KLiZnTe2 [P3m1] / HSE06 hybrid DFT / calculated smallest valence-to-conduction band gap at the same k-point: 1.688 eV
yavapaiite-type HfBaP₂O₈, -0.75% uniaxial strain parallel to [001] / HSE06 hybrid DFT / calculated smallest valence-to-conduction band gap at the same k-point: 6.915 eV
zinc-blende CdS [F-43m], -1% biaxial strain in the (110) plane / HSE06 hybrid DFT / calculated smallest valence-to-conduction band gap at the same k-point: 1.890 eV [measured: unstrained CdS (sphalerite, F-43m): band gap 2.4 eV]
triclinic VNICl₃ [No. 2] / mBEEF / calculated smallest valence-to-conduction band gap at the same k-point: 1.346 eV
Pb3Sn2SeTe4 [I4mm] / optB86b-vdW (remark: doubtful: the gap is so narrow that the bands may be crossed or inverted) / calculated smallest valence-to-conduction band gap at the same k-point: 0.129 eV
half-Heusler SnPdHf, under biaxial strain of +2.4% in the (111) plane, other dimensions fixed / revM11 / calculated smallest valence-to-conduction band gap at the same k-point: 5.653 eV
B1 lead telluride, +0.75% uniaxial strain parallel to [110] / N12 / calculated smallest valence-to-conduction band gap at the same k-point: 0.766 eV [measured: unstrained PbTe (rocksalt, Fm-3m): smallest direct gap 0.32 eV (300 K, direct)]
trigonal Zn₃Mg₃S₄Te₂ [No. 156] / HSE06 hybrid DFT / calculated smallest valence-to-conduction band gap at the same k-point: 1.125 eV / hole effective mass m_h* harmonically averaged over directions: 0.429 m0
BaSrSeTe [R3m] / HSE06 hybrid DFT / calculated smallest valence-to-conduction band gap at the same k-point: 2.989 eV / hole effective mass m_h* harmonically averaged over directions: 0.445 m0
trigonal HgCdSSe [No. 156] / r2SCAN+rVV10 (remark: doubtful: the gap is so narrow that the bands may be crossed or inverted) / calculated smallest valence-to-conduction band gap at the same k-point: 0.023 eV
orthorhombic AlSc₃N₄ [No. 65], under biaxial strain of -0.5% in the (001) plane / mBJ / calculated smallest valence-to-conduction band gap at the same k-point: 1.229 eV
tetragonal Li₂ClI [No. 122], under biaxial strain of +3% in the (001) plane, other dimensions fixed / DFT-LDA / calculated smallest valence-to-conduction band gap at the same k-point: 4.277 eV